one added water molecule (whole or as two hydroxyls) in amorphous InGaZnO4 of low density (5.53 g/cm³), at a site beside a void where it rests at charge 0 as two hydroxyls, with O bonded to Zn at 1.96 Å, Zn at 2.00 Å, Zn at 2.02 Å, and O bonded to Zn at 2.00 Å, In at 2.11 Å | HISS (remark: a learned potential made the glass; not checked against measurements, and a related check on crystals missed; one site in one model; includes a lasting rearrangement of the glass) | relative energy of the two-OH form (intact molecule taken as zero) -1.50 eV